Computed values

According to a mean-field microkinetic model on rev-vdW-DF2 (worse than guessing on published processes), the thermal ALD cycle Ir(CH2CHCH2)(CO)3 / purge / N2H4 / purge for Ir on Ir(211) (doses: 10 Pa for 2 s then 100 Pa for 10 s, with 5 s purges) (remark: this model missed its lab check; every site acts as a step edge in the model; the precursor already loosens a ligand as it lands; the model has no sink for the precursor's carbon, so any that stays limits growth; by-products leave only because the model's crowding weakens their binding; self-limited growth, with solid C favoured; growth that counts as self-limited may still rise with the dose) has a net growth per cycle (GPC) of Ir at 100 °C of 1.7 atoms/nm² and a net growth per cycle (GPC) of Ir at 200 °C of 19 atoms/nm².